Simulation summary

At the DFT (r2SCAN) level, Ti_Si at the (114)[1-10] symmetric tilt grain boundary in C11b MoSi2 (lowest-energy site, one solute atom per 0.81 nm²) shows a smallest Ti-Si spacing around the Ti solute of 2.45 Å, a smallest Ti-Mo spacing around the Ti solute of 2.62 Å, a Bader charge of the Ti solute of 1.25 e, a magnetic moment of the Ti solute (Hirshfeld) of 0.00 μ_B and a titanium solute atomic volume from Voronoi analysis of 15.9 Å³.
According to hybrid DFT (HSE06), the Ti_{Zr}–N_{O} center in monoclinic ZrO2 [P2_1/c, monoclinic] (charge +2, spin 1/2, on the O site with 3 Zr at a mean 2.09 Å, about C1 symmetry, nucleus: Zr with 7 O at 2.07 to 2.28 Å, 3.12 Å from the atom with the most spin) (remark: hardly checked against measurements for such a metal; the isotropic part lacks core polarization) has a Zr-91 spin-dipolar hyperfine constant A_dip (A∥ = A_iso + 2A_dip) of -1.98 MHz.
At the RPBE//r²SCAN+rVV10 level, the reaction CH3* + H* → CH4(g) (recombinative desorption) at facing atoms of two dimer rows (Ge-CH3 and Ge-H) on otherwise unpassivated Si(001)-(2×1) (surface cell area 2.36 nm²) (remark: r2SCAN+rVV10 missed its lab check on barriers; a bare dimer is flat rather than buckled in some state; a state with two lone dangling bonds may have a lower, spin-polarized form) shows an E_act of 2.16 eV.
At the r²SCAN with half a core hole level, the O atom (of those within 4 Å) whose 1s level changes most at an O vacancy (charge +2) in amorphous In-Ga-Zn oxide (In:Ga:Zn = 1:1:2) (remark: such values missed their lab check; a learned potential made the glass; some sites aren't minima in HSE06; most sites include a lasting rearrangement of the glass) shows a 1σ spread of the O K-edge absorption centroid over 35 sites of 0.31 eV, a centre of gravity of the oxygen K-edge absorption spectrum in the range 528–548 eV (broadened by 1 eV, calibrated to the experimental ZnO peak), mean for the 3 sites with 1 Ga and 2 Zn nearest neighbours of 538.94 eV, a centre of gravity of the oxygen K-edge absorption spectrum in the range 528–548 eV (broadened by 1 eV, calibrated to the experimental ZnO peak), mean for the 5 sites with 1 Ga and 3 Zn nearest neighbours of 538.86 eV, a centre of gravity of the oxygen K-edge absorption spectrum in the range 528–548 eV (broadened by 1 eV, calibrated to the experimental ZnO peak), mean for the 3 sites with 2 In and 2 Zn nearest neighbours of 538.38 eV, an O K-edge XAS centroid (528–548 eV, 1 eV broadening, calibrated to the measured ZnO peak, averaged over the 3 O sites bonded to 1 In, 1 Ga and 1 Zn) of 538.80 eV and an O K-edge XAS centroid (528–548 eV, 1 eV broadening, calibrated to the measured ZnO peak, averaged over the 5 O sites bonded to 1 In, 1 Ga and 2 Zn) of 538.74 eV.
At the DFT-PBEsol level, the band of the scissor of CH2 bonded to C and N (mixed with the antisymmetric deformation of CH3 bonded to N; one mode per cell) at the reacting site after the step Ge-H* + Hf(NEtMe)4 → Ge-NEtMe* + HfH(NEtMe)3 on H-saturated Ge(100)-2×1 (two H per dimer, one on each Ge) (1.3 nm² supercell) (remark: not checked against measurements; the product may have lower forms) shows an infrared band strength per cell for out-of-plane polarisation of 0.0 km/mol.
At the PBE0-D3(BJ)//ωB97X-D3(BJ) level, the prereaction complex for the ligand exchange Ta(CH3)Cl4(g) + Al(CH3)3(g) → Ta(CH3)2Cl3(g) + Al(CH3)2Cl(g) (singlet spin state) (remark: not checked against measurements) shows a relative enthalpy ΔH at 298 K (isolated reactants taken as zero) of -28.7 kJ mol⁻¹.
At the LAK on r²SCAN geometries level, bulk ZnSe (F-43m) in which 3.12% of the zinc sites are occupied by copper (impurity density 6.9×10²⁰ cm⁻³) (periodic neutral impurities, r2SCAN lattice of the undoped host, spin-orbit coupling neglected) (remark: not checked against measurements) shows a calculated intrinsic band gap of the host material of 2.323 eV.
At the hybrid DFT (HSE06) level, an O_{F} center in rutile MgF2 (remark: the carriers may be the host's own; a charge may not be stable; a further charge may be stable; not checked against measurements) shows a highest stable charge state of 3 e.
According to r²SCAN on HSE06 geometries, the P_{In}–C_{P} center in zinc-blende InP [F-43m, cubic] (charge 0, spin 1/2, about Cs symmetry, nucleus: In with 4 P at 2.56 to 2.57 Å, 6.57 Å from the atom with the most spin) (remark: the isotropic part lacks core polarization; in a test radical the isotropic part was over 25% off the all-electron value) has an A_iso(¹¹⁵In) of 92.4 MHz and an anisotropic ¹¹⁵In hyperfine interaction constant b (A∥ = a + 2b) of 3.13 MHz.
At the r²SCAN+rVV10 level, a C atom (bonded to 3 H and C; one of 2 alike) of intact adsorbed acetylacetone (enol) on adsorbate-free Pd(111) (adsorbed at a surface density of 0.95 × 10¹⁴ per cm²) shows a shortest C–H bond length of 1.09 Å, a longest C-H bond distance of 1.10 Å, a d(C–C) of 1.51 Å and a height above the topmost non-hydrogen atom of the adsorbate-free surface of 2.9 Å.
At the HSE06 ΔSCF on r²SCAN+rVV10 geometries level, an O atom (in a molecule with no bond to the surface; bonded to C and Si; accepting 2 H bonds from O) of intact adsorbed SiMe3(OMe) on Si(100)(2×1) with 0.5 ML OH and 0.5 ML H paired on each dimer, with OH confined to one side of the row (adsorbed at a surface density of 0.85 × 10¹⁴ per cm²) (remark: not checked against measurements; the surface is metastable, as it has a lower form) shows a core-level O 1s binding-energy shift (relative to O bonded to C and Si in gaseous SiMe3(OMe)) of 0.12 eV.
According to harmonic transition-state theory on r²SCAN+rVV10//rev-vdW-DF2, the reaction Rh(MeCp)(chd)* → Rh(cyclo[C(CH2)CHCHCHCH])(chd)* + H* on Rh(211) precovered with 7.9 NH per nm² (1.78 nm² cell, chd: 1,3-cyclohexadiene) (remark: the same calculation in rev-vdW-DF2 missed its lab check on clean surfaces' barriers; the slab's lower magnetic state isn't used; may be too fast, as any rise to the separated fragments isn't counted) has a log10 of the rate constant of the forward reaction in s⁻¹ at 200 °C of -2.6, a log10 of the rate constant of the forward reaction in s⁻¹ at 300 °C of -0.1, a log10 of the rate constant of the forward reaction in s⁻¹ at 400 °C of 1.6 and a log10 of the reactive sticking probability at 300 °C, assuming no blocking by the layer of -7.3.